At the PBEsol level, NaMgCuSe2 [P2/c] shows an enthalpy of formation of -0.80 eV atom⁻¹.
At the optB88-vdW level, InAl3N4 [Pm] shows a calculated band gap of 2.20 eV.
According to rVV10, NSe2O [P-1] (at 1 GPa) has a lowest q = 0 optical phonon frequency ν$_{opt}$ (minus sign if imaginary) of 42.60 cm-1.
According to PBEsol+D3, Hg2 In1 K1 Se4 [I222] has a conduction-band effective mass of 0.21 mₑ.
According to r2SCAN+rVV10, Co1 Ni1 S2 [P$\bar{4}$m2] (remark: not the ground state) has an enthalpy of formation of -0.42 eV atom⁻¹.
According to HSE06, Al1 Ga3 Lu1 Ti2 [Fmm2] has a calculated band gap of 0.00 eV.
According to r²SCAN, Hf4 Rh1 Zr1 [P4/mmm] has an electron-phonon resistivity at 300 K of 48.9 μΩ-cm.
At the r2SCAN+D3(BJ)-ATM level, Cl1 F6 Rb1 [R$\bar{3}$m] shows an enthalpy of formation of -1.31 eV atom⁻¹.
At the MACE-MPA-0+D3(BJ) (machine-learned potential) level, As1 In4 P1 Sb2 [R3m] (at 2 GPa) shows a lowest q = 0 optical phonon frequency ν$_{opt}$ (minus sign if imaginary) of 23.77 cm-1.
According to PBEsol+SOC, La4 S1 Se3 [Pm$\bar{3}$m] (remark: doubtful: it includes the strain energy of another functional's geometry) has an enthalpy of formation of -2.05 eV atom⁻¹.
At the HSE06 level, In6 Si5 [R$\bar{3}$c] shows a Debye temperature Θ$_{D}$ from the average sound velocity of 311.9 K.
According to HSEsol, Al1 In2 N3 [P$\bar{3}$m1] (+1.6% biaxial strain in the (0001) plane) has a calculated lowest direct band-gap energy E$_{dir}$ of 2.108 eV.
At the r²SCAN level, Co2 Rh1 Ti1 [I4/mmm] (at 4.5 GPa) shows a lattice parameter a of 3.628 Å, a c-axis lattice parameter of 7.248 Å, a ρ$_{calc}$ of 9.352 g/cc, a mean distance to the closest neighbouring atom of 2.564 Å and a mean distance d$_{avg}$ of the 12 nearest atoms from the Co site of 2.564 Å.
At the GAM level, Au6 In1 Sn1 [P$\bar{6}$m2] (remark: doubtful: it relaxed to a cell whose proportions differ from the given one's by over 8%) shows a volume per atom of 20.0 Å³/atom.
At the HSE06 level, F3 Ge3 O4 P1 [P1] shows a calculated lowest direct band-gap energy E$_{dir}$ of 5.730 eV.
At the r²SCAN level, Ti4HfC4 [I4/m] (remark: without LO-TO splitting) shows an ω$_{max}$(Γ) of 653 cm-1.
At the r2SCAN+rVV10 level, Mn1 Pt1 S4 [P$\bar{1}$] shows an enthalpy of formation of -0.67 eV atom⁻¹.
According to PBEsol, Mg4 Pb1 Se2 Te3 [C2/m] (remark: doubtful) has a conduction-band effective mass of 0.38 mₑ.
At the MACE-MPA-0 (machine-learned potential) level, Li2 O4 Rb2 Th1 [C2/m] (+1.5% biaxial strain in the (010) plane) shows a volume per atom of 17.2 Å³/atom.
At the TM level, N3 Ti1 Zr2 [P6$_{3}$/mmc] (remark: doubtful: it includes the strain energy of another functional's geometry) shows an enthalpy of formation of -1.61 eV atom⁻¹.
According to rVV10, GaAlTe2 [P-6m2] has a calculated band gap of 0.29 eV.
At the PBEsol level, double perovskite Ba$_{2}$MgTeO$_{6}$ shows a conduction-band effective mass of 0.34 mₑ.
At the PBEsol level, Ag1 In4 Zn3 Zr4 [Imm2] shows a volume per atom of 19.2 Å³/atom.
At the r²SCAN level, MnCoTe [F-43m] (-3% uniaxial strain along [111]) shows a N(E) within ~0.2 eV of E$_{F}$ of 0.412 states/eV per atom, a ⟨v$_{F}$⟩ of 4.784 10⁵ m/s, a spin polarization near the Fermi level of 96.83 %, a maximum local spin moment of 3.809 Bohr magnetons, an elastic strain energy of 6.944 meV per atom and a uniaxial tensile stress (negative in compression) of -4.572 GPa.